First-principles data

We ran DFT (r2SCAN) on CsNaSeF6 [P312, No. 149] (+2% isotropic strain within the (0001) plane) and found that its V/N is 20.6 Å^3/atom. We ran MACE-MPA-0+D3(BJ) (machine-learned potential) on InGaAsSb [Pmm2] (-1.5% uniaxial strain along [100]) and found that its V/N is 28.4 Å^3/atom.